BaAg₂F₄ (space group I4₁/a) was studied in r²SCAN, where its shortest Ag–F distance equals 2.19 Å and its shortest Ba–F distance equals 2.67 Å.
Within r2SCAN+rVV10, AgCrO₄ (space group C2/m) is found to have a shortest Cr–O distance of 1.59 Å and a shortest Ag–O distance of 2.14 Å.
Mg₆VH₁₆ (space group Fm3̄m) was studied in r²SCAN, where its shortest V–H distance equals 1.78 Å and its shortest Mg–H distance equals 1.94 Å.
Ca₃MgPd₄ (space group P4/mmm) was studied in r²SCAN, where its shortest Mg–Pd distance equals 2.80 Å and its shortest Ca–Pd distance equals 3.01 Å.